We ran transition-state theory on HSE06-D3(BJ)//r2SCAN+rVV10 on the reaction Cl* + aniline → NHPh* + HCl on β-Si3N4(0001) covered with Cl (6.0 nm⁻²) and NH (6.0 nm⁻²) (lateral cell area 1.50 nm², under 10 Pa of gas) (remark: r2SCAN+rVV10 missed its lab check on sticking probabilities) and found that its Arrhenius parameter Ea for the rate constant from the adsorbed state at 250 °C is 1.79 eV, its log10 of the surface reaction rate constant relative to the adsorbed state, k in s⁻¹, T = 250 °C is -6.7, its lg(k_rev/s⁻¹), T = 250 °C is -3.2 and its log10 of the reactive uptake coefficient at 250 °C is -19.7.
When the aqueous oxidation of the Ge-Si bond of GeHF2-SiH3 (a cluster model of SiGe) by HO2⁻ (3 further explicit waters, etchant at 1 mol/L, multistep oxidation) is calculated with r2SCAN-D4/SMD//B3LYP-D4 (remark: this method missed its lab check; ωB97M-V's barriers for Ge and SiGe are far above those from measured etch rates), the ΔG‡ at 25 °C (maximum rise in G from the reactants or any prior on- or off-path minimum) is 46.3 kJ mol⁻¹ and the log10 of the reaction rate per bond in 1/s from the Eyring equation at 25 °C with 1 M etchant is 4.7.
We ran r2SCAN+rVV10 on the reaction Zr(acac)4* → Zr vacancy + Zr(acac)4(g) at a top Zr atom (originally bonded to already come out onto the surface, 6.4 Å from its site, and has 6 F) on fluorinated monoclinic ZrO2(-111), with 18.0 F per nm² (in a rebuilt form of the surface, 1.33 nm² cell) (remark: not checked against measurements; a state may be metastable; crowded by its periodic images; includes a rearrangement of the surface; the surface has many rebuilt forms, and lower ones may exist; the surface is metastable, as it has a lower form) and found that its E_des(etch product) is 3.40 eV.
We ran ωB97M-V//r2SCAN+rVV10 on the reaction O-H* + MoF6 → O-MoF5* + HF on SiOCH model surface of methylated a-SiO2 (2.8 Si-CH3/nm², 1.4 OH/nm²) (1.45 nm² supercell) (remark: r2SCAN+rVV10 missed its lab check on barriers; one patch of a glass that a learned potential made; the slab may have a lower form) and found that its activation barrier from the adsorbed state is 0.92 eV and its transition-state energy relative to the separated reactants is 0.43 eV.
When Ru on Ti's site in anatase TiO2 [I41/amd] is calculated with r2SCAN with HSE06 band edges (remark: less sure for a partly filled d or f shell; a charge may not be stable; the host's gap is unsure), the (3+/2+) thermodynamic transition level above the valence band edge is 0.98 eV, the (3+/2+) thermodynamic transition level below the conduction band edge is 2.66 eV, the (2+/+) thermodynamic transition level above the valence band edge is 1.09 eV, the (2+/+) thermodynamic transition level below the conduction band edge is 2.54 eV, the (−/2−) thermodynamic transition level above the valence band edge is 3.36 eV and the (−/2−) thermodynamic transition level below the conduction band edge is 0.27 eV.
We ran transition-state theory on rev-vdW-DF2//r2SCAN+rVV10 on iodoethane adsorbed on clean (111) facet of Cu (lateral cell area 0.88 nm², under 10 Pa of gas) (remark: this method missed its lab check on desorption) and found that its log10 θ_mol,eq (fractional, non-reactive) at 250 °C is -6.2.
We ran r2SCAN ΔSCF on a vacancy of O next to a vacancy of Zr in ZrSiO4 [I41/amd] (charge -2, atom: Zr with 7 O at 1.98 to 2.44 Å, 2.3 Å from the defect) (remark: such values missed their lab check, which had only other elements) and found that its Zr 3d binding energy shift with respect to the pristine bulk is -0.37 eV, its initial-state component of the zirconium 3d XPS chemical shift, referenced to the defect-free host is -0.43 eV and its final-state term of the Zr 3d CLS (referenced to the defect-free bulk) is 0.06 eV.
We ran scalar-relativistic LDA on an isolated pair of neutral Sr and Te atoms (lowest electronic state found, relative to the separate atoms) (remark: not checked against measurements) and found that its interatomic potential energy U(r) at r = 0.7 Å is 987.8 eV, its interatomic potential energy U(r) at r = 0.8 Å is 596.5 eV, its interatomic potential energy U(r) at r = 0.9 Å is 374.8 eV, its interatomic potential energy U(r) at r = 1 Å is 246.1 eV, its interatomic potential energy U(r) at r = 1.1 Å is 166.8 eV and its interatomic potential energy U(r) at r = 1.2 Å is 114.9 eV.
We ran LAK on r2SCAN geometries on an O atom (bonded to 1 Ga and 2 Zn; 2.41 Å from the defect) at an O vacancy holding one H (charge -1; as H on metal; the missing O was bonded to 2 In and 1 Ga; nearest metals Ga at 1.5 Å, In at 1.8 Å, In at 2.3 Å, Zn at 3.1 Å and Zn at 3.2 Å) in amorphous InGaZnO4 (cooled at 3 K/ps) (remark: such values missed their lab check; a learned potential made the glass; it may ionize in a larger cell; metals trap two of the electrons, and in HSE06 such forms are almost never as stable as charge +1) and found that its nuclear quadrupole coupling constant C_Q of ¹⁷O is 4.70 MHz.
We ran r2SCAN+rVV10 on a (001) superlattice of rock-salt MgO and BeO (5 and 1 cation planes in turn, stress-free, space group P21, pseudocubic axes a ≤ b) (remark: this method missed its lab check; functionals give different space groups) and found that its soft-mode wavenumber along a is 408 cm^-1, its soft-mode frequency (E ∥ b) is 405 cm^-1, its soft-mode frequency ωs in the c direction is 223 cm^-1, its fraction of the a-axis ionic permittivity due to the soft mode is 0.53, its b-axis soft-mode contribution normalized to the b-axis ionic dielectric constant is 0.10 and its Δε_soft/ε_ion along c is 0.10.
We ran r2SCAN + T-matrix and Boltzmann transport on W at the Al position (W_Al) in cubic aluminium phosphide (defect conc. 1E20/cm3, q = +1, 2 unpaired e⁻, excl. free-carrier scattering) (remark: this method missed its lab check on dopants that give free carriers; the defect's scattering is probably a little low; leaves out scattering by the defect's spin or reorientation) and found that its κ_lat at 300 K with the defect modeled as a pure force-constant perturbation is 85.5 W m-1 K-1.
When an O atom (bonded to 3 In; 3.46 Å from the defect) at interstitial H (charge +1; as a hydroxyl; nearest metals Zn at 2.5 Å, In at 2.7 Å, Zn at 2.7 Å, In at 2.8 Å and Zn at 2.8 Å) in amorphous phase of In-Ga-Zn-O with 3:1:1 cation stoichiometry is calculated with HSE06 on r2SCAN geometries (remark: such values missed their lab check; a learned potential made the glass), the nuclear quadrupole coupling constant C_Q of ¹⁷O is 4.85 MHz.
When an In monovacancy (V_In) in indium(III) phosphide (total spin moment of 1 μB in the 0 charge state and 2 μB in the -1 charge state, with a metastable structure in the 0 charge state) is calculated with DD-r2SCAN (remark: the same atoms are lower as another defect; may be a broken-symmetry spin state; the spin is unsure), the acceptor ionization energy (0/−) is 0.41 eV and the (0/−) thermodynamic transition level below the conduction band edge is 1.07 eV.
When CH3C(CH2)N adsorbed on Mo(111) is calculated with RPBE//rev-vdW-DF2 (remark: the same calculation in rev-vdW-DF2 missed its lab check), the formation energy relative to CH4(g), NH3(g) and H2(g) is 2.83 eV.
We ran r2SCAN+rVV10 on the reaction Mg-O + HF → Mg-F + H-O of one molecule with one Mg-O bond in amorphous MgSiO3 (at one 3.05 Å bond picked as typical, with the attacked Mg bonded to 5 O, and the leaving O to 2 Si at angles of 77° and 149° to the bond, before the molecule comes) (remark: a learned potential made the glass) and found that its net Bader charge of the magnesium atom under attack is 1.72 e and its partial charge (Bader) on the leaving O is -1.64 e.
When lone tantalum adatom on suspended monolayer 1H-MoS2 with one oxygen dopant replacing an S atom of the upper face is calculated with r2SCAN+rVV10 (remark: not checked against measurements; a lower state that displaces an atom of the sheet isn't counted), the barrier to cross the sheet from its most stable binding site is 2.94 eV.
When an O atom (bonded to 2 In and 1 Ga at 1.83 to 2.14 Å) in amorphous phase of In-Ga-Zn-O with 3:2:1 cation stoichiometry (undefected host, quenched structure no. 1) is calculated with HSE06 on r2SCAN geometries (remark: such values missed their lab check; a learned potential made the glass), the nuclear quadrupole coupling constant C_Q of ¹⁷O is 5.13 MHz.
We ran ωB97X-D3(BJ) on gaseous ScBr3 (name: scandium tribromide) and found that its charge on the Sc atom from Hirshfeld population analysis (HPA) is 0.59 e and its net charge on each Br atom from Hirshfeld population analysis is -0.20 e.
We ran scalar-relativistic ωB97M-V on the isolated neutral Ca–Se diatomic system (energy: CM frame, scattering: classical, potential: repulsive part, state: lowest found) (remark: not checked against measurements) and found that its transport cross section at 100 eV is 4.06 Å², its transport cross section at 300 eV is 2.39 Å², its transport cross section at 1000 eV is 1.16 Å² and its transport cross section at 3000 eV is 0.568 Å².
We ran ωB97M-V//r2SCAN+rVV10 with a CCSD(T) cluster correction on the reaction GeH4(g) + Cl* → H* + GeH3Cl(g) (exchange with a surface group; the two bonds swap partners) at a surface Sn atom next to Ge on Cl/Ge(001)-(2×1) (2.56 nm² surface cell) (remark: not checked against measurements) and found that its binding energy before reaction (negative if bound) is -0.22 eV, its overall reaction energy, from separated reactants to separated products is 0.15 eV, its reaction energy from separated reactants to adsorbed products, before desorption is -0.18 eV and its desorption energy of the gaseous product is 0.33 eV.
When a surface Ir atom (bonded to H and 9 Ir; level with the adsorbate-free surface's top heavy atom; one of 2 alike) beside reacted SiH4 (split into SiH (on Ir) and 3 × H (on Ir)) on uncovered (111) face of iridium (0.98 nm⁻² coverage) is calculated with PBEsol ΔSCF on r2SCAN+rVV10 geometries (remark: its lab check passed, but had no case like this; other products may be lower), the iridium 4f7/2 electron binding energy below the Fermi level after calibration against a single experimental peak is 60.37 eV and the EB(Ir 4f7/2) − EB(substrate Ir 4f7/2) is -0.44 eV.
We ran scalar-relativistic MP2 on the isolated neutral O–W diatomic system (energy: CM frame, scattering: classical, potential: repulsive part, state: lowest found) (remark: not checked against measurements) and found that its transport cross section at 100 eV is 2.70 Å², its transport cross section at 300 eV is 1.72 Å², its transport cross section at 1000 eV is 0.912 Å² and its transport cross section at 3000 eV is 0.445 Å².
We ran ωB97M-V//ωB97X-D3(BJ) on the reactant complex of the gas-phase abstraction Ta((CH3)3CN)(N(CH3)2)3 + H → Ta(CH3C(CH2)(CH3)N)(N(CH3)2)3 + H2 (multiplicity = 2) (remark: not checked against measurements) and found that its H(298 K) − ΣH(free reactants, 298 K) is -30.1 kJ mol⁻¹.
We ran HSE06-D3//r2SCAN+rVV10 on TiCp2Cl2 adsorbed on hydroxylated α-Al2O3(0001), with 15.3 bridging OH per nm² (coverage 0.73 per nm², intact) (remark: not checked against measurements) and found that its adsorption energy, defined as E(adsorbate/surface) − E(surface) − E(free adsorbate) is -1.17 eV.
We ran DFT (LDA) on Al-substituted polar orthorhombic ZrO2 with Al on 6.25% of cation sites and 1.56% of the O sites vacant to compensate it (single-domain (001) epitaxial film at 0% in-plane biaxial strain, single Zr30Al2O63 SQS, 1 ∥ long axis, 3 ∥ polarization defined relative to the fluorite phase) (remark: not checked against measurements) and found that its elastic modulus C44 is 68 GPa, its elastic modulus C55 is 59 GPa and its elastic modulus C66 is 101 GPa.
When the reaction Si-OH + NH3 → Si-NH2 + H2O of one molecule with one Si-OH bond in amorphous SiO2 with one OH group to six Si (modelled as Si36O75H6) (at one 1.62 Å bond picked for a low product, with the attacked Si bonded to 4 O, and the leaving O to 1 H and 1 Si at an angle of 114° to the bond, before the molecule comes) is calculated with r2SCAN+rVV10 (remark: the glass is a bond-switching model), the net Bader charge of the silicon atom under attack is 3.25 e and the partial charge (Bader) on the leaving O is -1.46 e.
When Si–Si scission by aqueous NH4⁺/HF2⁻ in Si(OH)3-SiH3 (Si cluster model) (associative mechanism, 3 additional explicit waters, preformed etchant complex at 1 mol/L) is calculated with r2SCAN-D4/SMD//B3LYP-D4 (remark: this method missed its lab check), the Gibbs free energy of the reactant complex relative to the separated reactants at 25 °C is 7.4 kJ mol⁻¹, the free energy of the Si–F bond-forming transition state TS1 relative to the isolated reactants at 25 °C is 37.2 kJ mol⁻¹, the Gibbs free energy of the first intermediate (adduct) relative to the separated reactants at 25 °C is 21.7 kJ mol⁻¹, the ΔG(TS2, Si–Si cleavage) vs. separated reactants at 25 °C is 59.5 kJ mol⁻¹, the second-intermediate free energy referenced to the free reactants (bond broken, entering group bonded to the centre, 25 °C) is 32.3 kJ mol⁻¹ and the ΔG(TS3) vs. separated reactants (Si–F formation, H transfer, 25 °C) is 71.6 kJ mol⁻¹.
When the Al_Ni substitution at the CSL Σ7 (321)[-111] symmetric tilt boundary in NiAl (CsCl structure) (antisite on the Ni sublattice, 1.2 Å from the boundary plane, areal density 1/0.92 nm⁻²) is calculated with DFT-r2SCAN (remark: not checked against measurements), the impurity segregation energy with respect to a substitutional lattice site in bulk NiAl (negative if bound) is -0.47 eV.
When the reaction AlH(CH3)F* → Al(CH3)F* + H* on Al-terminated RuAl(100) is calculated with harmonic transition-state theory on optB88-vdW//rev-vdW-DF2 (remark: the same calculation in rev-vdW-DF2 missed its lab check on barriers), the log10 of the forward rate constant in s⁻¹ at 200 °C is 3.5, the log10 of the forward rate constant in s⁻¹ at 300 °C is 5.4, the log10 of the forward rate constant in s⁻¹ at 400 °C is 6.6, the common logarithm of the rate constant of the back reaction in s⁻¹ per site, at 300 °C and unit coverages is 11.2 and the reactive sticking coefficient at 300 °C (log10) is 0.0.
We ran HISS on an O vacancy plus added NH near the interface between amorphous HfO2 and the amorphous In2O3 beneath it (1.3 Å from interface 1 on the amorphous In2O3 side) (remark: one site in one model; a metastable level in HSE06; the same calculation in HSE06 missed its lab check) and found that its trap energy ET − EV for the +1/0 transition, with respect to the a-In2O3 valence band is 1.87 eV.
We ran RPBE on Sn-doped Cu(111)/bcc Ta(110) coincidence interface (one impurity atom per 0.78 nm², near-coincidence match of 14:10 surface cells, in-plane rotation 10.2°, misfit accommodated by straining the tantalum 3.1% and -2.7%) (remark: not checked against measurements; an idealized interface, with no sites tried inside the Ta) and found that its impurity segregation energy from substitutional solution in bulk copper, energetically most favourable site (negative if bound) is -0.48 eV.
We ran ωB97M-V/SMD//B3LYP-D4 on the breaking of the W-O bond in a cluster model of WO3, WO2(OH)-OWO2OH, on reaction with H3PO4 in the aqueous phase (3 additional explicit water molecules, 1 M etchant, alternative to the lowest pathway found, incoming group binds to the metal first) (remark: this method missed its lab check; the metal has fewer neighbors than in many solids, so may react far more easily than its film; the metal may hold too few waters; ωB97M-V's barriers on metals are below measured ones; forms with a further bridge, which can be much lower, were left out) and found that its largest free energy barrier at 25 °C measured from the reactants or any preceding minimum is 45.1 kJ mol⁻¹.